Simulation summary

A Ga atom (bonded to 5 O; 3.83 Å from the defect) at interstitial H (charge +1; as a hydroxyl; nearest metals Ga at 2.5 Å, In at 2.6 Å, Ga at 2.7 Å, Ga at 2.8 Å and In at 3.2 Å) in amorphous In-Ga oxide (In:Ga = 1:2) was studied in r2SCAN (remark: not checked against measurements; a learned potential made the glass; without the cell's charged background, about 0.2 eV higher per unit of positive charge; with the core hole its sign may differ), where its initial-state Ga 1s core-level shift (CLS) from the mean Ga binding energy in the defect-free film equals 0.28 eV and its initial-state Ga 1s core-level shift (CLS) from the same atom's binding energy in the pristine structure equals 0.09 eV. Within BEEF-vdW on rescaled rev-vdW-DF2 geometries, Co in place of one Ru atom 2.3 Å below the Ru(10-11) surface (remark: the same calculation in rev-vdW-DF2 missed its lab check on pure metals; its moment differs between functionals, so its structure may too; a lower magnetic state may have been missed; reference state: a lower magnetic state may have been missed) is found to have a seg. energy (ref. like site at depth 4.4 Å, negative favors this site) of 0.06 eV. Within r2SCAN, an O atom (bonded to 1 In and 2 Ga; 3.83 Å from the defect) at interstitial H (charge -1; as a hydroxyl; nearest metals In at 2.5 Å, Zn at 2.7 Å, Zn at 2.7 Å, In at 3.6 Å and Ga at 3.6 Å) in amorphous InGaZnO4 of low density (4.75 g/cm³) (remark: such values missed their lab check; a learned potential made the glass; metals trap two of the electrons, and in HSE06 such forms are almost never as stable as charge +1) is found to have a C_Q(¹⁷O) of -5.45 MHz and a ηQ of 0.76. A Si atom (bonded to N and 3 C) of intact adsorbed SiMe3(NMe2) on bare Cu(100) surface (coverage 0.99 per nm²) was studied in r2SCAN on r2SCAN+rVV10 geometries, where its net Bader charge of the silicon atom in the ground state equals 2.86 e. Within PW6B95-D3(BJ)//ωB97X-D3(BJ), the reactant complex (RC) for the abstraction Ta(CH3)3Cl2(g) + NH2(g) → Ta(CH2)(CH3)2Cl2(g) + NH3(g) (doublet) (remark: not checked against measurements) is found to have a relative enthalpy at 298 K (vs. separated reactants) of -110.2 kJ/mol. the (1 1 1) In1 Sb1 surface [F-43m] (18.9 Å slab, with a stepped cut in a cell of 9.27 × 9.27 Å at 60°, on one of the slab's two faces, for the Sb atom 0.03 Å below the outermost atom) was studied in r2SCAN (remark: may depend on the slab's thickness), where its Bader effective charge Q equals -0.36 e and its minimum Sb-In distance equals 2.799 angstrom. Al(C2H5)2Cl adsorbed on Al/Ru-terminated RuAl(110) was studied in rev-vdW-DF2 (remark: this method missed its lab check; some starts fell apart, so it may be short-lived), where its adsorption energy (negative values indicate binding) equals -2.35 eV and its formation energy w.r.t. Al(s) + CH4(g) + HCl(g) + H2(g) equals -0.62 eV. An ordered monolayer of the amine C12H27N (R-NH2 → RNH2*, R = dodecyl) on bare Pt(111) (3.75 molecules per nm², 1 per cell) was studied in rev-vdW-DF2 (remark: this kind of calculation missed its lab check), where its monolayer thickness d between the uppermost atoms of the uncoated substrate and of the molecules, neglecting H equals 12.1 angstrom. Within HSE06, N on O's site next to a vacancy of Al in theta-Al2O3 [C2/m] (charge -3, spin 1/2, on the Al site with 4 O at a mean 1.77 Å and the O site with 3 Al at a mean 1.83 Å, about Cs symmetry, nucleus: O with 4 Al at 1.78 to 2.06 Å, 2.56 Å from the atom with the most spin) is found to have a smallest-magnitude principal value of the ¹⁷O hyperfine tensor of -9.00 MHz, a principal component of A(¹⁷O) with the second-largest magnitude of -9.06 MHz, a largest-magnitude principal value of the ¹⁷O hyperfine tensor of -19.2 MHz and a core contribution to the ¹⁷O Fermi contact term of 2.16 MHz. Within G0W0@ωB97X-D3(BJ)//ωB97X-D3(BJ), gaseous FeCl(CO)2 (name: dicarbonylchloroiron) (remark: not checked against measurements; a ground state's spin is unsure) is found to have a binding energy of occupied level 1, counted from the highest, with levels of like energy grouped of 7.9 eV, a binding energy of occupied level 2, counted from the highest, with levels of like energy grouped of 8.3 eV, a binding energy of occupied level 3, counted from the highest, with levels of like energy grouped of 9.3 eV, a binding energy of occupied level 4, counted from the highest, with levels of like energy grouped of 9.7 eV, a binding energy of occupied level 5, counted from the highest, with levels of like energy grouped of 10.2 eV and a binding energy of occupied level 6, counted from the highest, with levels of like energy grouped of 10.5 eV. Within RPBE, an isolated Ti adatom on Ta(100) (remark: the same calculation in r2SCAN+rVV10 missed its lab check on barriers) is found to have an adatom migration barrier for hopping in the most favourable direction of 0.591 eV. The etch step *Sn + *OH + HBr(g) → *Sn-Br + H2O(g) (HBr turning OH into H2O) on hydroxylated rutile SnO2(110), with 4.7 terminal OH and 4.7 bridging OH per nm² (1.29 nm² cell) was studied in HSE06-D3(BJ)//r2SCAN+rVV10 (remark: not checked against measurements; sensitive to the slab's thickness), where its adsorption energy E_ads before reaction (negative = exothermic) equals -0.35 eV, its ΔE (separated reactants → separated products) equals -0.68 eV, its reaction energy ΔEr (free reactants to adsorbed products, desorption excluded) equals -1.06 eV and its desorption energy E_des of the volatile product equals 0.38 eV. Within r2SCAN+rVV10, the reaction Ge-Ge + H2O → Ge-OH + H-Ge of one molecule with one Ge-Ge bond in amorphous GeSe (at one 2.56 Å bond picked as typical, with the attacked Ge bonded to 1 Se and 2 Ge, and the leaving Ge to 1 Se and 3 Ge at angles of 98°, 128° and 132° to the bond) (remark: this method missed its lab check on reaction energies; a learned potential made the glass; the attacked bond doesn't fully break; includes a lasting rearrangement of the glass) is found to have a reaction Gibbs energy at 25 °C and 1 bar partial pressure of each gas of 0.96 eV, a reaction Gibbs energy at 400 °C and 1 bar partial pressure of each gas of 1.55 eV and a reaction Gibbs energy at 900 °C and 1 bar partial pressure of each gas of 2.29 eV. Within HSE06, a Pb_{Hf} center in monoclinic HfO2 (charge -1, spin 1/2, about C1 symmetry, nucleus: O with 2 Hf at 1.99 to 2.08 Å and 1 Pb at 2.18 Å, 2.18 Å from the atom with the most spin) (remark: this charge is never the stable one) is found to have a p contribution to the site's PAW-sphere spin magnetisation of 0.079 electrons. gaseous IrMeCl (name: chloro(methyl)iridium) was studied in binary-encounter-Bethe (BEB) theory on G0W0 levels//ωB97X-D3(BJ) (remark: not checked against measurements; a ground state's spin is unsure), where its total electron ionization cross section at 70 eV equals 14.1 Å², its total electron ionization cross section at 100 eV equals 13.5 Å², its total electron ionization cross section at 200 eV equals 10.6 Å², its total electron ionization cross section at 500 eV equals 6.17 Å² and its total electron ionization cross section at 1000 eV equals 3.72 Å². single Pt atom on suspended pristine single-layer 1H-WSe2, 4% biaxial tension applied was studied in HSE06+rVV10 on r2SCAN+rVV10 geometries (remark: the same calculation in r2SCAN+rVV10 missed its lab check), where its binding energy at the most stable site, relative to the free atom (positive = bound) equals 3.05 eV.